r²SCAN run on GaMgPt2 in Fmmm, #69 finished: volume = 15 Å³/atom